DFT results

When a C atom (in a molecule with no bond to the surface; bonded to 2 H, N and C; one of 8 alike) of intact adsorbed Hf(NEt2)4 on α-cristobalite SiO2(101) surface with 4.9 single silanol groups per nm² (adsorbed at an areal density of 0.61/nm²) is calculated with HSE06 ΔSCF on r²SCAN+rVV10 geometries (remark: not checked against measurements; at best metastable, as a reacted form is lower), the core-level C 1s binding-energy shift (relative to C bonded to 2 H, N and C in gaseous Hf(NEt2)4) is 0.40 eV.

We ran PBEsol ΔSCF on r²SCAN+rVV10 geometries on a C atom (bonded to N and 2 C, and to Ru of the surface; C-N 1.38 Å, C-C 1.42 to 1.46 Å, C-surface Ru 2.19 Å) of intact adsorbed benzotriazole on clean Ru(0001) (adsorbed at an areal density of 0.99/nm²) (remark: not checked against measurements) and found that its core-level C 1s binding-energy shift (relative to C bonded to N and 2 C in gaseous benzotriazole, 1.38, 1.40 and 1.41 Å from its heavy neighbours, after adding the adsorbate-free surface's work function) is -0.62 eV.

When a C atom (bonded to 3 H and Al; one of 2 alike) of intact adsorbed AlMe3 on F/a-Al2O3 at 7.2 F atoms nm⁻² (adsorbed at an areal density of 0.90/nm²) is calculated with PBEsol ΔSCF on r²SCAN+rVV10 geometries (remark: not checked against measurements; one small patch, and a learned potential made the glass; the surface is metastable, as it has a lower form; partly dissociated, with a bond stretched by over 18%; at best metastable, as a reacted form is lower; a bond of the surface opens), the core-level C 1s binding-energy shift (relative to C bonded to 3 H and Al in gaseous AlMe3) is 0.28 eV.

We ran r²SCAN ΔSCF on r²SCAN+rVV10 geometries on a C atom (in C3H9Si; bonded to 3 H and Si; one of 2 alike) of reacted SiMe3Cl (split into C3H9Si (on N and Ti) and Cl (on Ti)) on bare TiN(100) surface (adsorbed at an areal density of 0.86/nm²) (remark: not checked against measurements; other products may be lower) and found that its core-level C 1s binding-energy shift (relative to C bonded to 3 H and Si in gaseous SiMe3Cl, after adding the adsorbate-free surface's work function) is -2.23 eV, its initial-state part of the C 1s shift (relative to C bonded to 3 H and Si in gaseous SiMe3Cl, after adding the adsorbate-free surface's work function) is -0.21 eV and its final-state (screening) part of the C 1s shift (relative to C bonded to 3 H and Si in gaseous SiMe3Cl, after adding the adsorbate-free surface's work function) is -2.02 eV.

We ran r²SCAN ΔSCF on r²SCAN+rVV10 geometries on a C atom (in C12H11Mo; bonded to H, 2 C and Mo, and to Mo of the surface; C-C 1.43 to 1.47 Å, C-Mo 2.47 Å, C-surface Mo 2.70 Å) of reacted Mo(C6H6)2 (split into C12H11Mo (on Mo) and H (on Mo)) on clean Mo(110) (adsorbed at an areal density of 0.89/nm²) (remark: not checked against measurements; other products may be lower) and found that its core-level C 1s binding-energy shift (relative to C bonded to H, 2 C and Mo in gaseous Mo(C6H6)2, after adding the adsorbate-free surface's work function) is -1.07 eV, its initial-state part of the C 1s shift (relative to C bonded to H, 2 C and Mo in gaseous Mo(C6H6)2, after adding the adsorbate-free surface's work function) is 1.32 eV and its final-state (screening) part of the C 1s shift (relative to C bonded to H, 2 C and Mo in gaseous Mo(C6H6)2, after adding the adsorbate-free surface's work function) is -2.39 eV.

We ran r²SCAN ΔSCF on r²SCAN+rVV10 geometries on a C atom (in C5H3F6O2; bonded to 2 C and O) of reacted hexafluoroacetylacetone (enol) (turned into C5H3F6O2 (with H from the slab, on Si)) on H-covered Si(100)-p(2×1) with all dimers doubly occupied (one H per dimer Si) (adsorbed at an areal density of 0.85/nm²) (remark: not checked against measurements; other products may be lower) and found that its core-level C 1s binding-energy shift (relative to C bonded to O and 2 C in gaseous Hhfac, 1.31, 1.36 and 1.52 Å from its heavy neighbours) is -2.70 eV, its initial-state part of the C 1s shift (relative to C bonded to O and 2 C in gaseous Hhfac, 1.31, 1.36 and 1.52 Å from its heavy neighbours) is -1.53 eV and its final-state (screening) part of the C 1s shift (relative to C bonded to O and 2 C in gaseous Hhfac, 1.31, 1.36 and 1.52 Å from its heavy neighbours) is -1.17 eV.

When C on O's site next to F on O's site in monoclinic ZrO2 (P21/c) (charge -1, on the O site with 4 Zr at 2.15 to 2.27 Å and the O site with 3 Zr at 2.05 to 2.16 Å, atom: C with 4 Zr at 2.12 to 2.16 Å, 1 F at 2.61 Å and 2 O at 2.70 to 2.74 Å, part of the defect) is calculated with r²SCAN ΔSCF (remark: such values missed their lab check; less sure, as charge may have moved towards the hole), the core-level C 1s binding-energy shift (relative to interstitial C at charge +4) is -11.71 eV and the final-state (screening) part of the C 1s shift (relative to interstitial C at charge +4) is -1.61 eV.

When a C atom (bonded to H, 2 C and Co; one of 5 alike) of intact adsorbed CoCp(CO)2 on bare CoSi2(111), ending in a Si-Co-Si trilayer (coverage 0.91 per nm²) is calculated with RPBE ΔSCF on r²SCAN+rVV10 geometries (remark: not checked against measurements; partly dissociated, with a bond stretched by over 18%), the core-level C 1s binding-energy shift (relative to C bonded to H, 2 C and Co in gaseous CoCp(CO)2, after adding the adsorbate-free surface's work function) is -0.99 eV.

When a C atom (bonded to 1 C at 1.47 Å and 3 Si at 1.83 to 1.92 Å; bonded to the added C; 3.4 Å into the 4H-SiC from the interface at the C face (000-1) of 4H-SiC) at interstitial C (charge -1; spin moment 1 μB; 2.2 Å into the 4H-SiC from the interface at the C face (000-1) of 4H-SiC) in a stack of SiO2 on the polar faces of 4H-SiC is calculated with HSE06 ΔSCF (remark: atoms' shifts narrowly missed their lab check; one small model of the interface; the mean of any spin-split line), the core-level C 1s binding-energy shift (relative to the same atom without the defect) is -0.48 eV.

When a C atom (in C9H24HfN3; bonded to 2 H, N and C; one of 3 alike) of the adsorbed product of the step O-H* + Hf(NEtMe)4 → O-Hf(NEtMe)3* + HNEtMe on hydroxyl-covered β-Ga2O3(010) slab with 5.8 terminal and 5.8 bridging OH per nm² of surface (adsorbed at an areal density of 0.73/nm²) is calculated with r²SCAN ΔSCF on r²SCAN+rVV10 geometries (remark: not checked against measurements; the product may have lower forms), the core-level C 1s binding-energy shift (relative to C bonded to 2 H, N and C in gaseous Hf(NEtMe)4) is -0.99 eV, the initial-state part of the C 1s shift (relative to C bonded to 2 H, N and C in gaseous Hf(NEtMe)4) is 0.05 eV and the final-state (screening) part of the C 1s shift (relative to C bonded to 2 H, N and C in gaseous Hf(NEtMe)4) is -1.04 eV.

We ran r²SCAN ΔSCF on r²SCAN+rVV10 geometries on a C atom (bonded to 2 H, C and Al; C-C 1.54 Å, C-Al 2.01 Å) of intact adsorbed AlEt3 on monoclinic HfO2(-111) hydroxylated to 2.3 bridged and 2.3 terminal OH groups/nm² (adsorbed at an areal density of 0.76/nm²) (remark: not checked against measurements; a bond of the surface opens) and found that its core-level C 1s binding-energy shift (relative to C bonded to 2 H, C and Al in gaseous AlEt3) is -1.23 eV, its initial-state part of the C 1s shift (relative to C bonded to 2 H, C and Al in gaseous AlEt3) is 0.09 eV and its final-state (screening) part of the C 1s shift (relative to C bonded to 2 H, C and Al in gaseous AlEt3) is -1.32 eV.

When a C atom (bonded to 3 Si at 1.82 to 1.85 Å and 1 Al at 2.33 Å; 0.0 Å from the defect's centre; 0.9 Å into the 4H-SiC from the interface at the C face (000-1) of 4H-SiC) at a C dangling bond (backed by three Si) (charge -1; 0.9 Å into the 4H-SiC from the interface at the C face (000-1) of 4H-SiC) in a stack of Al2O3 layer on the 4H-SiC(0001) surface is calculated with HSE06 ΔSCF (remark: atoms' shifts narrowly missed their lab check; one small model of the interface), the core-level C 1s binding-energy shift (relative to the same atom without the defect) is -1.42 eV.